Calculated properties

| crystal | symmetry | system | method | remark | result |
|---|---|---|---|---|---|
| cesium gadolinium sulfide CsGdS$_{2}$ | R$\bar{3}$m, No. 166 | Rb$_{\mathrm{Cs}}$, 1 in 7 | PBEsol | - | ΔE$_{sub}$ 0.04 eV |
| intermetallic V$_{2}$Fe$_{3}$Pt$_{3}$ | Pmmm, No. 47 | neutral Pt$_{\mathrm{V}}$, 32-atom cell, from the pure elements | BEEF-vdW | doubtful: it includes the strain energy of another functional's geometry | E$_{form}$ 0.78 eV |
| T′-La$_{2}$CuO$_{4}$ | I4/mmm, No. 139 | Sc$_{\mathrm{Cu}}$, 1 in 5 | HSE06 | - | DOS within ~0.4 eV of E$_{F}$ 0.078 states/eV per atom |
| Ta2MoSi2 | P4/mbm | (100) surface, 6.5 Å film | HSE06 | doubtful: it includes the strain energy of another functional's geometry | surface energy per unit area 2.58 J/m^2 |
| Sc5In2Al | I4/mmm | - | MACE-MPA-0 (machine-learned potential) | doubtful: it relaxed to a cell whose proportions differ from the given one's by over 8% | Hill shear modulus 36.47 GPa; E$_{VRH}$ 91.39 GPa; elastic stiffness coefficient c$_{11}$ 98.92 GPa; elastic stiffness coefficient c$_{12}$ 33.71 GPa; elastic stiffness coefficient c$_{13}$ 51.98 GPa; elastic stiffness coefficient c$_{33}$ 81.58 GPa |
| intermetallic RuFe$_{2}$Ga | F$\bar{4}$3m, No. 216 | neutral Ru$_{\mathrm{Fe}}$ (next to 4 Fe and 4 Ru), 32-atom cell, from the pure elements | r2SCAN | - | E$_{form}$ 0.86 eV |
| hafnium silicide Hf$_{3}$Si | - | (100) thin film, about 11 Å thick, with Mn for the outermost Hf | HSE06 | - | calculated band gap E$_{g}$ 0.00 eV |
| FeSi-type CoSi | - | Cu$_{\mathrm{Si}}$, 1 in 16 | r2SCAN | - | ΔE$_{sub}$ 1.61 eV |
| TiMoC | R3m | (11-20) surface, 4.5 Å film | LDA | - | work function 3.88 eV |
| potassium copper niobium selenide KCu$_{2}$NbSe$_{4}$ | Pm, No. 6 | Ni$_{\mathrm{Cu}}$ (site 2 of 2), 1 in 8 | HSE06 | - | ΔE$_{sub}$ -0.22 eV |
| KO | Cmce | (110) surface, 9.6 Å film | r2SCAN | - | calculated minimum vertical band gap 1.930 eV |
| Be4SbAsN6 | Cm | - | GLLB-SC | - | electron effective mass m* 0.42 m_e |
| Zr$_{4}$RuOs$_{3}$Fe$_{4}$Sn$_{4}$ | P$\bar{4}$3m, No. 215 | - | r2SCAN | - | volume per atom 16.0 Å³ per atom |
| cesium strontium bismuth bromide CsSrBiBr$_{6}$ | P312, No. 149 | (11$\bar{2}$0) face, 15.3 Å film | PBEsol | - | surface energy per unit area 0.14 J/m^2 |
| ordered CaMg$_{0.25}$Zn$_{0.75}$ | I4/mmm, No. 139 | - | r2SCAN | - | E$_{form}$ -0.17 eV per atom |
| Pd2InAl | - | (110) film, about 9 Å thick | WC | - | work function 4.67 eV |